DFT results

At the DFT-r2SCAN level, Mn<sub>2</sub>Al<sub>9</sub> (P2<sub>1</sub>/c) shows a Mn 3d contribution to N(E<sub>F</sub>) in states per eV per Mn atom of 1.04 and an Al 3p contribution to N(E<sub>F</sub>) in states per eV per Al atom of 0.22.
According to DFT-r2SCAN, Na<sub>2</sub>Pd<sub>3</sub>In (R-3m) has a Pd 4d contribution to N(E<sub>F</sub>) in states per eV per Pd atom of 0.31, an In 5s contribution to N(E<sub>F</sub>) in states per eV per In atom of 0.089 and an In 5p contribution to N(E<sub>F</sub>) in states per eV per In atom of 0.53.
At the DFT-r2SCAN level, rock-salt AgF shows an Ag 4d contribution to N(E<sub>F</sub>) in states per eV per Ag atom of 0.078 and a F 2p contribution to N(E<sub>F</sub>) in states per eV per F atom of 0.031.
According to r2SCAN+rVV10, CoVSe4 (Pmn21) has a Co 3d contribution to N(E<sub>F</sub>) in states per eV per Co atom of 0.13, a V 3d contribution to N(E<sub>F</sub>) in states per eV per V atom of 0.71 and a Se 4p contribution to N(E<sub>F</sub>) in states per eV per Se atom of 0.20.
According to DFT-r2SCAN, ScIn<sub>4</sub> (I4/m) has a Sc 3d contribution to N(E<sub>F</sub>) in states per eV per Sc atom of 1.47, an In 5s contribution to N(E<sub>F</sub>) in states per eV per In atom of 0.12 and an In 5p contribution to N(E<sub>F</sub>) in states per eV per In atom of 0.38.
According to DFT-r2SCAN, Fe<sub>2</sub>NiRuP<sub>2</sub> (Pmc2<sub>1</sub>) has a Fe 3d contribution to N(E<sub>F</sub>) in states per eV per Fe atom of 0.50, a Ni 3d contribution to N(E<sub>F</sub>) in states per eV per Ni atom of 0.28, a Ru 4d contribution to N(E<sub>F</sub>) in states per eV per Ru atom of 0.75 and a P 3p contribution to N(E<sub>F</sub>) in states per eV per P atom of 0.11.
At the DFT-r2SCAN level, B2Ru5W2Zn (P4/mbm, tetragonal) shows a W 5d contribution to N(E<sub>F</sub>) in states per eV per W atom of 0.44, a Ru 4d contribution to N(E<sub>F</sub>) in states per eV per Ru atom of 0.39, a Zn 3d contribution to N(E<sub>F</sub>) in states per eV per Zn atom of 0.039 and a B 2p contribution to N(E<sub>F</sub>) in states per eV per B atom of 0.050.
According to DFT-r2SCAN, ZrGaSb (Fdd2) has a Zr 4d contribution to N(E<sub>F</sub>) in states per eV per Zr atom of 0.57, a Ga 4s contribution to N(E<sub>F</sub>) in states per eV per Ga atom of 0.027, a Ga 4p contribution to N(E<sub>F</sub>) in states per eV per Ga atom of 0.13, a Sb 5s contribution to N(E<sub>F</sub>) in states per eV per Sb atom of 0.011 and a Sb 5p contribution to N(E<sub>F</sub>) in states per eV per Sb atom of 0.15.
According to DFT-r2SCAN, Hg (P6/mmm) has a Hg 5d contribution to N(E<sub>F</sub>) in states per eV per Hg atom of 0.002.
At the DFT-r2SCAN level, Ni<sub>4</sub>Cu<sub>4</sub>Ga (I4/mmm) shows a Ni 3d contribution to N(E<sub>F</sub>) in states per eV per Ni atom of 0.82, a Cu 3d contribution to N(E<sub>F</sub>) in states per eV per Cu atom of 0.12, a Ga 4s contribution to N(E<sub>F</sub>) in states per eV per Ga atom of 0.065 and a Ga 4p contribution to N(E<sub>F</sub>) in states per eV per Ga atom of 0.27.
At the DFT-r2SCAN level, YbCdP<sub>2</sub>O<sub>7</sub> (P-1) shows an Yb 5d contribution to N(E<sub>F</sub>) in states per eV per Yb atom of 0.010, an Yb 4f contribution to N(E<sub>F</sub>) in states per eV per Yb atom of 3.35, a Cd 4d contribution to N(E<sub>F</sub>) in states per eV per Cd atom of 0.00, a P 3p contribution to N(E<sub>F</sub>) in states per eV per P atom of 0.003 and an O 2p contribution to N(E<sub>F</sub>) in states per eV per O atom of 0.004.
At the DFT-r2SCAN level, NiRh4Ga3 (Pmmm) shows a Ni 3d contribution to N(E<sub>F</sub>) in states per eV per Ni atom of 0.76, a Rh 4d contribution to N(E<sub>F</sub>) in states per eV per Rh atom of 0.37, a Ga 4s contribution to N(E<sub>F</sub>) in states per eV per Ga atom of 0.010 and a Ga 4p contribution to N(E<sub>F</sub>) in states per eV per Ga atom of 0.064.
At the r2SCAN+rVV10 level, Y6Bi2As3Te (C2/m) shows a Te 5p contribution to N(E<sub>F</sub>) in states per eV per Te atom of 0.051.
At the DFT-r2SCAN level, Mn (C2/m) shows a Mn 3d contribution to N(E<sub>F</sub>) in states per eV per Mn atom of 0.48.
According to DFT-r2SCAN, Pd3Cd2In2 (R-3m) has a Pd 4d contribution to N(E<sub>F</sub>) in states per eV per Pd atom of 0.17, a Cd 4d contribution to N(E<sub>F</sub>) in states per eV per Cd atom of 0.007, an In 5s contribution to N(E<sub>F</sub>) in states per eV per In atom of 0.074 and an In 5p contribution to N(E<sub>F</sub>) in states per eV per In atom of 0.41.
According to r2SCAN+rVV10, Cu<sub>3</sub>Te<sub>4</sub> (C2/m) has a Cu 3d contribution to N(E<sub>F</sub>) in states per eV per Cu atom of 0.17, a Te 5s contribution to N(E<sub>F</sub>) in states per eV per Te atom of 0.018 and a Te 5p contribution to N(E<sub>F</sub>) in states per eV per Te atom of 0.54.
At the r2SCAN+rVV10 level, BiInS<sub>2</sub> (R-3m) shows a Bi 6s contribution to N(E<sub>F</sub>) in states per eV per Bi atom of 0.002, a Bi 6p contribution to N(E<sub>F</sub>) in states per eV per Bi atom of 0.010, an In 5s contribution to N(E<sub>F</sub>) in states per eV per In atom of 0.009, an In 5p contribution to N(E<sub>F</sub>) in states per eV per In atom of 0.006 and a S 3p contribution to N(E<sub>F</sub>) in states per eV per S atom of 0.006.
At the DFT-r2SCAN level, V2W3Al (C2/m) shows a V 3d contribution to N(E<sub>F</sub>) in states per eV per V atom of 0.98, a W 5d contribution to N(E<sub>F</sub>) in states per eV per W atom of 0.50 and an Al 3p contribution to N(E<sub>F</sub>) in states per eV per Al atom of 0.24.
At the DFT-r2SCAN level, Y<sub>2</sub>InSn (P2<sub>1</sub>/m) shows an Y 4d contribution to N(E<sub>F</sub>) in states per eV per Y atom of 1.03, an In 5s contribution to N(E<sub>F</sub>) in states per eV per In atom of 0.010, an In 5p contribution to N(E<sub>F</sub>) in states per eV per In atom of 0.33, a Sn 5s contribution to N(E<sub>F</sub>) in states per eV per Sn atom of 0.010 and a Sn 5p contribution to N(E<sub>F</sub>) in states per eV per Sn atom of 0.21.
At the DFT-r2SCAN level, Na2MgCrH6 (P4/mmm) shows a Cr 3d contribution to N(E<sub>F</sub>) in states per eV per Cr atom of 0.39 and a H 1s contribution to N(E<sub>F</sub>) in states per eV per H atom of 0.022.
According to DFT-r2SCAN, orthorhombic IrSi has an Ir 5d contribution to N(E<sub>F</sub>) in states per eV per Ir atom of 0.50 and a Si 3p contribution to N(E<sub>F</sub>) in states per eV per Si atom of 0.12.
According to DFT-r2SCAN, Ag<sub>3</sub>F<sub>4</sub> (I4/mmm) has an Ag 4d contribution to N(E<sub>F</sub>) in states per eV per Ag atom of 0.87 and a F 2p contribution to N(E<sub>F</sub>) in states per eV per F atom of 0.33.
According to DFT-r2SCAN, CoGe13Si17P (Pm) has a Co 3d contribution to N(E<sub>F</sub>) in states per eV per Co atom of 0.53, a Ge 4s contribution to N(E<sub>F</sub>) in states per eV per Ge atom of 0.002, a Ge 4p contribution to N(E<sub>F</sub>) in states per eV per Ge atom of 0.013, a Si 3p contribution to N(E<sub>F</sub>) in states per eV per Si atom of 0.016 and a P 3p contribution to N(E<sub>F</sub>) in states per eV per P atom of 0.25.
At the DFT-r2SCAN level, Zr<sub>2</sub>Ti<sub>2</sub>C<sub>3</sub> (C2/m) shows a Zr 4d contribution to N(E<sub>F</sub>) in states per eV per Zr atom of 0.46, a Ti 3d contribution to N(E<sub>F</sub>) in states per eV per Ti atom of 0.68 and a C 2p contribution to N(E<sub>F</sub>) in states per eV per C atom of 0.076.
According to DFT-r2SCAN, La<sub>5</sub>Au<sub>4</sub>Ga (P4/mmm) has a La 5d contribution to N(E<sub>F</sub>) in states per eV per La atom of 0.89, a La 4f contribution to N(E<sub>F</sub>) in states per eV per La atom of 0.11, an Au 5d contribution to N(E<sub>F</sub>) in states per eV per Au atom of 0.081, a Ga 4s contribution to N(E<sub>F</sub>) in states per eV per Ga atom of 0.034 and a Ga 4p contribution to N(E<sub>F</sub>) in states per eV per Ga atom of 0.32.
At the r2SCAN+rVV10 level, La6InSe5 (C2/m) shows a La 5d contribution to N(E<sub>F</sub>) in states per eV per La atom of 0.62, a La 4f contribution to N(E<sub>F</sub>) in states per eV per La atom of 0.14, an In 5s contribution to N(E<sub>F</sub>) in states per eV per In atom of 0.002, an In 5p contribution to N(E<sub>F</sub>) in states per eV per In atom of 0.48 and a Se 4p contribution to N(E<sub>F</sub>) in states per eV per Se atom of 0.061.
At the DFT-r2SCAN level, Zn<sub>3</sub>Al<sub>4</sub> (P6/mmm) shows a Zn 3d contribution to N(E<sub>F</sub>) in states per eV per Zn atom of 0.015 and an Al 3p contribution to N(E<sub>F</sub>) in states per eV per Al atom of 0.28.
According to DFT-r2SCAN, La5Y7 (C2/m) has a La 5d contribution to N(E<sub>F</sub>) in states per eV per La atom of 0.88, a La 4f contribution to N(E<sub>F</sub>) in states per eV per La atom of 0.12 and an Y 4d contribution to N(E<sub>F</sub>) in states per eV per Y atom of 0.96.
At the DFT-r2SCAN level, TiCo4In (F-43m) shows a Ti 3d contribution to N(E<sub>F</sub>) in states per eV per Ti atom of 1.19, a Co 3d contribution to N(E<sub>F</sub>) in states per eV per Co atom of 1.38, an In 5s contribution to N(E<sub>F</sub>) in states per eV per In atom of 0.029 and an In 5p contribution to N(E<sub>F</sub>) in states per eV per In atom of 0.70.
At the DFT-r2SCAN level, LaCuAl<sub>5</sub> (P4/mmm) shows a La 5d contribution to N(E<sub>F</sub>) in states per eV per La atom of 0.38, a La 4f contribution to N(E<sub>F</sub>) in states per eV per La atom of 0.11, a Cu 3d contribution to N(E<sub>F</sub>) in states per eV per Cu atom of 0.12 and an Al 3p contribution to N(E<sub>F</sub>) in states per eV per Al atom of 0.23.
At the DFT-r2SCAN level, Zr<sub>2</sub>CoAl<sub>3</sub> (R-3m) shows a Zr 4d contribution to N(E<sub>F</sub>) in states per eV per Zr atom of 0.97, a Co 3d contribution to N(E<sub>F</sub>) in states per eV per Co atom of 0.56 and an Al 3p contribution to N(E<sub>F</sub>) in states per eV per Al atom of 0.16.
At the DFT-r2SCAN level, Sr<sub>3</sub>LaCd<sub>4</sub> (P4/mmm) shows a Sr 4d contribution to N(E<sub>F</sub>) in states per eV per Sr atom of 0.74, a La 5d contribution to N(E<sub>F</sub>) in states per eV per La atom of 0.98, a La 4f contribution to N(E<sub>F</sub>) in states per eV per La atom of 0.15 and a Cd 4d contribution to N(E<sub>F</sub>) in states per eV per Cd atom of 0.007.